Within r2SCAN meta-GGA, layered hexagonal (held flat) GaN with La on 4.17% of the cation sites (stress-free, one quasi-random Ga46La2N48 cell) (remark: not checked against measurements) is found to have an a-axis lattice constant of 3.338 Å and a lattice constant c of 4.818 Å.
polar orthorhombic (Pca21) HfO2 with Nd on 6.25% of the cation sites and compensating vacancies on 1.56% of the O sites (stress-free, one quasi-random Hf30Nd2O63 cell) was studied in DFT (PBEsol) (remark: not checked against measurements), where its a-axis lattice constant equals 5.254 Å, its b equals 5.041 Å and its lattice constant c equals 5.080 Å.
LuNi [Pnma] (axes b < c < a) was studied in r2SCAN meta-GGA, where its cell parameter a equals 6.907 Å, its lattice constant b equals 4.016 Å and its lattice parameter c equals 5.312 Å.
Na/Sc co-doped rocksalt ZnO with 4.17% Na and 4.17% Sc on the cation sites (fully relaxed, single Zn44Na2Sc2O48 SQS) was studied in r2SCAN meta-GGA (remark: not checked against measurements), where its a-axis lattice constant equals 4.285 Å.
wurtzite Al0.83Sc0.17N with Lu on 16.7% of the cation sites (stress-free, one quasi-random Al32Sc8Lu8N48 cell) was studied in HSE06 hybrid DFT (remark: not checked against measurements), where its a-axis lattice constant equals 3.294 Å and its lattice constant c equals 5.056 Å.
Within r2SCAN+rVV10, wurtzite GaN with 41.7% Sc on the cation sublattice ((0001) film, εxx = εyy = -3%, single SQS cell (Ga28Sc20N48)) (remark: not checked against measurements) is found to have an a-axis lattice constant of 3.233 Å and a lattice constant c of 5.360 Å.
polar orthorhombic (Pca21) Hf0.5Zr0.5O2 with Ge on 9.38% of the cation sites (fully relaxed, single Zr15Hf14Ge3O64 SQS) was studied in r2SCAN+rVV10 (remark: not checked against measurements), where its a-axis lattice constant equals 5.290 Å, its b equals 4.999 Å and its lattice constant c equals 5.049 Å.
Mg-doped polar orthorhombic HfO2 (Pca2₁) with Mg on 6.25% of cation sites and charge-compensating vacancies on 3.12% of O sites (fully relaxed, single Hf30Mg2O62 SQS) was studied in r2SCAN meta-GGA (remark: not checked against measurements), where its a-axis lattice constant equals 5.220 Å, its b equals 5.035 Å and its lattice constant c equals 5.074 Å.
Within DFT-LDA, layered hexagonal (held flat) Al0.75Sc0.25N with Y on 8.33% of the cation sites (stress-free, one quasi-random Al32Sc12Y4N48 cell) (remark: not checked against measurements) is found to have an a-axis lattice constant of 3.433 Å and a lattice constant c of 4.288 Å.
perovskite (SrTiO3)_8 containing 4 substitutional Ba at Sr positions (one quasi-random cell, (001) film at +2% biaxial strain, space group Ama2, pseudocubic axes a ≤ b) was studied in DFT-LDA (remark: not checked against measurements; for one orientation of the dopants), where its a-axis lattice constant equals 3.979 Å, its lattice constant b equals 3.979 Å, its lattice parameter c equals 3.846 Å, its formula-unit volume equals 60.89 Å³ and its average cation–anion–cation bond angle between linked octahedra equals 172.2 deg.
Within r2SCAN meta-GGA, polar orthorhombic (Pca2_1) ZrO2, Gd on 12.5% of cation sites, Ge on 6.25% of cation sites, compensating O vacancies on 3.12% of O sites (fully relaxed, single Zr26Gd4Ge2O62 SQS) (remark: not checked against measurements; the polar phase is strongly distorted) is found to have an a-axis lattice constant of 5.284 Å, a b of 5.125 Å and a lattice constant c of 5.153 Å.
Within DFT-LDA, cubic (zinc blende) AlN with compensating V_cation and V_N at 4.17% and 4.17% of their respective sublattices (Al46N46 supercell, zero stress) is found to have an a-axis lattice constant of 4.359 Å.
Within r2SCAN meta-GGA, a random hcp Ru0.917Pt0.083 alloy is found to have a lattice parameter (a) of 2.711 Å, a lattice constant c of 4.284 Å, a ⟨d(Pt-Pt)⟩ of 2.698 Å, a mean Pt-Ru bond distance of 2.703 Å and a ⟨d(Ru-Ru)⟩ of 2.678 Å.
K/Ta co-substituted Sr3Ti2O7 (Ruddlesden-Popper phase, 1 K replacing Sr and 1 Ta replacing Ti in 2 f.u.) (lowest arrangement found, stress-free, space group Amm2, the ideal Ruddlesden-Popper cell's axes a ≤ b) was studied in DFT (PBEsol) (remark: not checked against measurements; its symmetry isn't settled), where its a-axis lattice constant equals 3.913 Å, its lattice constant b equals 3.913 Å, its lattice parameter c equals 20.460 Å, its formula-unit volume equals 156.64 Å³ and its average cation–anion–cation bond angle between linked octahedra equals 176.4 deg.
Within r2SCAN meta-GGA, L12 TiIr3 [Pm-3m] is found to have a cell parameter a of 3.8514 Å. In experiments on TiIr3 (Pm-3m), a = 3.845 Å (AuCu3 type).
Within DFT (PBEsol), polar orthorhombic (Pca21) HfO2 (film orientation (001), biaxial strain ε = 0%) (remark: not checked against measurements) is found to have an a-axis lattice constant of 5.228 Å, a b of 5.018 Å and a lattice constant c of 5.041 Å.
Within r2SCAN+rVV10, the anatase polymorph of TiO2 doped substitutionally with 1 Sc (for Ti) and interstitially with 1 H per 8 formula units (most stable configuration found, fully relaxed cell, Cm symmetry, parent anatase axes a ≤ b) (remark: not checked against measurements) is found to have an a-axis lattice constant of 3.796 Å, a lattice constant b of 3.806 Å, a lattice parameter c of 9.665 Å, a formula-unit volume of 34.91 Å³ and a maximum deviation from 90° of the angles between lattice vectors of 0.2 deg.
Al-doped polar orthorhombic (Pca2_1) Hf0.5Zr0.5O2 with Al on 6.25% of cation sites, compensating vacancies on 1.56% and uncompensated vacancies on 1.56% of the O sites (fully relaxed, single Hf15Zr15Al2O62 SQS) was studied in r2SCAN meta-GGA (remark: not checked against measurements), where its a-axis lattice constant equals 5.249 Å, its b equals 5.024 Å and its lattice constant c equals 5.054 Å.
HfO2:Zr in the polar orthorhombic phase at 75% cation substitution, the dopants filling adjacent (100) cation planes in turn (Zr24Hf8O64 supercell, zero stress) was studied in DFT (PBEsol), where its a-axis lattice constant equals 5.250 Å, its b equals 5.042 Å and its lattice constant c equals 5.063 Å.
h-BN-like GaN with 8.33% La substitution on the cation sublattice, layers constrained to be planar (wz (0001) in-plane lattice, ε∥ = +1%, 1 SQS, Ga44La4N48) was studied in DFT-LDA (remark: not checked against measurements), where its a-axis lattice constant equals 3.255 Å and its lattice constant c equals 5.082 Å.
Within r2SCAN meta-GGA, wurtzite AlN with Ca on 8.33% of the cation sites and Ti on 8.33% of the cation sites ((0001) film at +2% biaxial strain, one quasi-random Al40Ca4Ti4N48 cell) (remark: not checked against measurements) is found to have an a-axis lattice constant of 3.248 Å and a lattice constant c of 4.946 Å.
Within DFT-LDA, planar-constrained hexagonal h-GaN with 8.33% of the cations replaced by Zn and 8.33% by Hf (fully relaxed, single Ga40Zn4Hf4N48 SQS) (remark: not checked against measurements) is found to have an a-axis lattice constant of 3.318 Å and a lattice constant c of 4.673 Å.
Within DFT (PBEsol), Mg and Hf co-doped wurtzite AlN (16.7% and 16.7% of cation sites, respectively) ((0001) film, εxx = εyy = +1%, single SQS cell (Al32Mg8Hf8N48)) (remark: not checked against measurements) is found to have an a-axis lattice constant of 3.276 Å and a lattice constant c of 4.973 Å.
Within r2SCAN+rVV10, h-BN-like AlN with 4.17% B substitution on the cation sublattice, layers constrained to be planar (wz (0001) in-plane lattice, ε∥ = +2%, 1 SQS, Al46B2N48) (remark: not checked against measurements) is found to have an a-axis lattice constant of 3.144 Å and a lattice constant c of 4.362 Å.
Within r2SCAN+rVV10, perovskite (SrTiO3)_8 containing 7 substitutional Sn at Ti positions (one quasirandom cell at its zero-stress lattice parameters, P-1 space group, pseudocubic axes ordered a ≤ b ≤ c) (remark: not checked against measurements) is found to have an a-axis lattice constant of 4.016 Å, a lattice constant b of 4.021 Å, a lattice parameter c of 4.022 Å, a formula-unit volume of 64.95 Å³, an average cation–anion–cation bond angle between linked octahedra of 159.8 deg and a maximum deviation from 90° of the angles between lattice vectors of 0.1 deg.
the 180° domain boundary on (10-10) in wurtzite Al0.926Sc0.037B0.037N (IDB* (zigzag) domain wall, one random supercell of 216 sites, no configurational averaging) was studied in r2SCAN+rVV10, where its a-axis length of the single-domain crystal equals 3.102 Å and its unit-cell parameter c in the single-domain state equals 4.951 Å.
a (100) superlattice of rutile TiO2 and ZrO2 (3 and 1 cation planes in turn, stress-free, space group P2, the ideal rutile cell's axes) was studied in DFT-LDA (remark: not checked against measurements), where its a-axis lattice constant equals 4.619 Å, its lattice constant b equals 4.608 Å, its lattice parameter c equals 3.016 Å, its formula-unit volume equals 32.10 Å³ and its maximum deviation from 90° of the angles between lattice vectors equals 0.3 deg.
Within r2SCAN+rVV10, polar orthorhombic (Pca21) ZrO2 with Ga on 12.5% of the cation sites and compensating vacancies on 3.12% of the O sites ((111) film at +2% biaxial strain, one quasi-random Zr28Ga4O62 cell) (remark: not checked against measurements; the polar phase is strongly distorted) is found to have an a-axis lattice constant of 5.294 Å, a b of 5.056 Å and a lattice constant c of 5.135 Å.
Within r2SCAN meta-GGA, Ni12P7Y2 [P-6, hexagonal] is found to have a cell parameter a of 8.979 Å and a lattice parameter c of 3.670 Å.
Within r2SCAN+rVV10, layered perovskite Sr2TiO4 (Ruddlesden-Popper) with 1 La in place of Sr and 1 Sc in place of Ti for every 4 formula units (lowest arrangement found, stress-free, space group P1, the ideal Ruddlesden-Popper cell's axes a ≤ b) (remark: not checked against measurements) is found to have an a-axis lattice constant of 3.909 Å, a lattice constant b of 3.914 Å, a lattice parameter c of 12.596 Å, a formula-unit volume of 96.35 Å³, an average cation–anion–cation bond angle between linked octahedra of 173.8 deg and a maximum deviation from 90° of the angles between lattice vectors of 0.2 deg.
Mg and Hf co-doped wurtzite Al0.75Sc0.25N (2.08% and 2.08% of cation sites, respectively) (fully relaxed, single Al34Sc12HfMgN48 SQS) was studied in DFT-LDA (remark: not checked against measurements), where its a-axis lattice constant equals 3.217 Å and its lattice constant c equals 4.950 Å.
La-doped polar orthorhombic HfO2 (Pca2₁) with La on 6.25% of cation sites and charge-compensating vacancies on 1.56% of O sites (fully relaxed, single Hf30La2O63 SQS) was studied in DFT (PBEsol) (remark: not checked against measurements), where its a-axis lattice constant equals 5.259 Å, its b equals 5.044 Å and its lattice constant c equals 5.088 Å.